DFT results

Compound  Space group  System  Method  Remark  Result
Y4Ga2Al  R-3m  -  DFT-PBEsol  without LO-TO splitting  highest-frequency Γ mode without LO–TO splitting 239 1/cm
YNi₂B₂C  I4/mmm, tetragonal  (100)-plane biaxial strain: +1.2%  DFT (LDA)  -  density of electronic states g(E) within roughly 0.2 eV on either side of the Fermi level 0.517 states/eV per atom
Ga₅Al₃N₆As₂  P3m1, trigonal  -  DFT-HSE06  -  E_f -0.48 eV per atom
Zn₂SnSiAs₄  I4̄2m, tetragonal  pressure: 0.5 GPa  DFT (LDA)  -  average volume per atom 22.3 Å³ per atom
Sc₂CoIn  P4/mmm, tetragonal  -1.5% (100) biaxial strain, out-of-plane dimension fixed  DFT-PBEsol  without LO-TO splitting  highest-frequency Γ mode without LO–TO splitting 269 1/cm
InGa3Sb4  Amm2  -  PET-OMAD-S+D3(BJ) (machine-learned potential)  without LO-TO splitting  highest-frequency Γ mode without LO–TO splitting 218 1/cm
ordered HgSe₀.₇₅S₀.₂₅  P4̄3m, cubic  -  DFT-PBEsol  -  maximum phonon frequency at Γ (simulation cell) 235.8 1/cm; mixing energy relative to HgSe and HgS in the F4̄3m structure 3.558 meV/atom
Ti₂N₂S  P3̄m1, trigonal  at the lattice parameters of Hf₂N₂S  DFT-r2SCAN  -  mean nearest-neighbour distance 2.190 Å; average nearest-neighbor distance at the 4-coordinate Ti site 2.075 Å